crystal & space group & system & functional & remark & result \\
\hline
LaO(O2) & Cmcm & interstitial He & r2SCAN meta-GGA & - & binding energy (BE) of one additional He atom -1.18 eV; ΔV$_{rel}$(He_i) 10.6 Å³; difference in total cell magnetic moment (with minus without one interstitial He atom) 0.00 Bohr magnetons \\
NiP$_{2}$ & Pnnm & interstitial He atom & r2SCAN meta-GGA & - & binding energy (BE) of one additional He atom -2.84 eV; ΔV$_{rel}$(He_i) 6.2 Å³; difference in total cell magnetic moment (with minus without one interstitial He atom) 0.00 Bohr magnetons \\
BaZr$_{4}$N$_{6}$ & P2/c & interstitial He atom & revTPSS & in a cell of 22 atoms & binding energy (BE) of one additional He atom -0.15 eV; ΔV$_{rel}$(He_i) 0.9 Å³ \\